Computed values

compound; system; method; remark; result
gas-phase oxidative addition (OA) step [Ir(acac)(CO)₂] + GeH₄ → [IrH(GeH₃)(acac)(CO)₂]; acac: acetylacetonate; ωB97M-V//ωB97X-D3(BJ); this method missed its lab check on transition metals' reaction enthalpies; "ΔH of reaction at 298 K -39.7 kJ mol⁻¹; ΔGr at 1 bar and 100 °C 10.8 kJ mol⁻¹; ΔGr at 1 bar and 200 °C 25.0 kJ mol⁻¹; ΔGr at 1 bar and 300 °C 39.1 kJ mol⁻¹; ΔGr at 1 bar and 400 °C 53.1 kJ mol⁻¹"
isolated Bi adatom on the bare ZrN(100) surface; -; RPBE; "the same calculation in r2SCAN+rVV10 missed its lab check on barriers; the program warned about an electronic state"; lowest-barrier direction's hop activation energy 0.572 eV
gaseous NbCl5(NH3); name: amminepentachloroniobium; CCSD(T)//ωB97X-D3(BJ); not checked against measurements; "vertical ionization energy 10.54 eV; AIE 9.76 eV; vertical electron affinity (VEA) 2.58 eV; EA_adiab 2.94 eV; anion vertical detachment energy 3.14 eV"
a-GaZnO (Ga:Zn = 1:2); "Ga atom (bonded to 4 O; 3.30 Å from the defect) at an O vacancy (charge 0; the missing O was bonded to 1 Ga and 3 Zn; nearest metals Zn at 1.7 Å, Zn at 1.8 Å, Zn at 1.9 Å, Ga at 3.0 Å and Zn at 3.2 Å)"; LAK on r2SCAN geometries; "such values missed their lab check; a learned potential made the glass; includes a lasting rearrangement of the glass"; ⁷¹Ga QCC (C_Q) -9.7 MHz